When a Ga atom (bonded to 4 O; to 5 O without the defect; 2.34 Å from the defect) at an O vacancy (charge 0; the missing O was bonded to 1 In, 2 Ga and 1 Zn; nearest metals In at 1.2 Å, Ga at 1.7 Å, Ga at 2.3 Å, Zn at 2.6 Å and In at 3.6 Å) in melt-quenched amorphous InGaZnO₄ (quench rate 270 K/ps) is calculated with HSE06 on r²SCAN geometries (remark: such values missed their lab check; a learned potential made the glass), the nuclear quadrupole coupling constant C_Q of ⁷¹Ga is 23.1 MHz.
When a Ga atom (bonded to 4 O; 3.12 Å from the defect) at interstitial H (charge -1; as H on metal; nearest metals Zn at 1.7 Å, Zn at 1.8 Å, Zn at 1.9 Å, Ga at 3.1 Å and Ga at 3.5 Å) in amorphous gallium zinc oxide with an atomic Ga:Zn ratio of 2:1 is calculated with r2SCAN (remark: such values missed their lab check; a learned potential made the glass; usually not the lowest form at this charge; includes a lasting rearrangement of the glass), the nuclear quadrupole coupling constant C_Q of ⁷¹Ga is -19.8 MHz and the EFG asymmetry parameter η is 0.57.
When a Ga atom (bonded to 4 O; 3.50 Å from the defect) at an O vacancy holding one H (charge +1; as H on metal; the missing O was bonded to 3 Ga; nearest metals Ga at 1.7 Å, Ga at 2.5 Å, Ga at 2.6 Å, Ga at 3.6 Å and Ga at 3.6 Å) in amorphous Ga₂O₃ is calculated with LAK on r²SCAN geometries (remark: such values missed their lab check; a learned potential made the glass; includes a lasting rearrangement of the glass), the nuclear quadrupole coupling constant C_Q of ⁷¹Ga is -36.6 MHz.
When a Ga atom (bonded to 4 O; 2.38 Å from the defect) at interstitial H (charge +1; as a hydroxyl; nearest metals Zn at 2.2 Å, Zn at 2.4 Å, Ga at 2.4 Å, Zn at 2.5 Å and Zn at 2.5 Å) in amorphous 1:3:2 indium-gallium-zinc oxide is calculated with HSE06 on r²SCAN geometries (remark: such values missed their lab check; a learned potential made the glass), the nuclear quadrupole coupling constant C_Q of ⁷¹Ga is 22.5 MHz.